Calculated properties

Compound & System & Functional & Remark & Result \\
\hline
α-cristobalite SiO2(101) with 4.9 single silanols per nm² & reaction O-Hf(C5H5)(NMe2)2* + H2 → O-HfH(C5H5)(NMe2)* + HNMe2 (co-reactant's ligand exchange; following O-H* + HfCp(NMe2)3 → O-Hf(C5H5)(NMe2)2* + HNMe2; the grafted Hf is bonded to one O of the surface), 1.63 nm² cell & rev-vdW-DF2//r2SCAN+rVV10 & r2SCAN+rVV10 missed its lab check on barriers; a lower path may exist & surface reaction barrier from the adsorbed reactant, E_act 1.09 eV; relative energy of the transition state (zero = separated reactants) 1.04 eV \\
otherwise H-covered Si(001)-2×1 with rebonded SB steps & reaction SiH2I2(g) → SiH2I* + I* (dissociative adsorption) at two neighbouring rebonded atoms at a step's foot (bare Si and bare Si), 4.73 nm² cell & rev-vdW-DF2//r2SCAN+rVV10 & r2SCAN+rVV10 missed its lab check on barriers & surface reaction barrier from the adsorbed reactant, E_act 0.09 eV; relative energy of the transition state (zero = separated reactants) -0.73 eV; activation energy for the back reaction 2.13 eV \\